Compound & Symmetry & Case & Functional & Remark & E$_{f}$ [eV] \\
\hline
InGa$_{3}$Sb$_{4}$ & Pmm2, No. 25 & neutral In antisite on the Ga site (InGa) (site 1 of 2), 32-atom cell, from the pure elements & r2SCAN+rVV10+SOC & doubtful: it includes the strain energy of another functional's geometry & 0.06 \\